Calculated properties

Ta$_{3}$W$_{2}$C$_{5}$ in C2/m (-1.5% biaxial strain in the (001) plane) was studied in DFT (PBE), where its DOS within ~0.2 eV of E$_{F}$ equals 0.360 states/eV per atom.
Within PBE0, GeC in P6$_{3}$/mmc (at 1.5 GPa) is found to have a calculated E$_{g}$ of 1.44 eV.